Computed values

| compound | space group | theory | ΔE_f [eV atom⁻¹] | experimental value |
|---|---|---|---|---|
| Al2C3Th2 | No. 58 | PBEsol | -0.35 | - |
| Ba3Bi2O9Te | No. 165 | r2SCAN+rVV10 | -2.17 | - |
| willemite (O4SiZn2) | - | r2SCAN | -2.26 | formation enthalpy = -391.3 kcal/mol (298 K) |
| Sr4Cu3Mn2O4Se4 | Ibam | r2SCAN | -1.85 | - |
| As2Ni4Pr | No. 136 | r2SCAN | -0.58 | - |
| Ni4RbSb2 | No. 166 | r2SCAN | -0.22 | - |
| AgIn3Sb2Te2 | P-4m2 | r2SCAN+rVV10 | -0.26 | - |
| CHgNbZr | No. 186 | r2SCAN | -0.56 | - |
| O4Pd2Th | No. 88 | r2SCAN | -2.07 | - |
| InNb3O9 | P21 | r2SCAN | -2.66 | - |
| hcp Sc | P63/mmc | rev-vdW-DF2 | 0.00 | - |
| CdMgSe2 | No. 33 | HSE06 | -1.09 | - |
| F5KRbSb | No. 63 | HSEsol | -2.71 | - |
| SnAsTe3 | R3m | r2SCAN+rVV10 | -0.10 | - |
| CuFe2Ge2 | No. 51 | r2SCAN | 0.01 | - |
| Cu4S3Tl | No. 123 | r2SCAN | -0.30 | - |
| pyrochlore O7Sm2Ti2 | - | HSE06 | -3.45 | - |
| CoNbSi | No. 62 | r2SCAN | -0.69 | - |
| MgN5Zr4 | No. 87 | r2SCAN | -1.83 | - |
| TiB | Cmcm | r2SCAN | -0.89 | TiB (orthorhombic, Pnma): formation enthalpy = -160.2 kJ/mol (298 K) |
| BaCu2S4Sn | No. 152 | r2SCAN | -0.97 | - |
| Ni3P3Zr2 | No. 62 | r2SCAN | -1.14 | - |
| IrKSi | No. 129 | optB86b-vdW | -0.42 | - |
| GePY2 | No. 63 | r2SCAN | -1.42 | - |
| Bi2CaO6 | No. 162 | r2SCAN | -1.48 | - |
| FNdTe | No. 129 | r2SCAN+rVV10 | -2.94 | - |
| F5FeTl2 | No. 123 | r2SCAN | -2.29 | - |
| Nb5O15Sr4 | No. 12 | r2SCAN | -3.12 | - |
| Be2Ta | No. 227 | r2SCAN | -0.22 | - |
| Bi2O5Sr2 | No. 11 | r2SCAN | -2.13 | - |
| Ga4O8Sn | No. 12 | r2SCAN | -2.03 | - |
| Ga3AlP4 | P-43m | r2SCAN | -0.58 | - |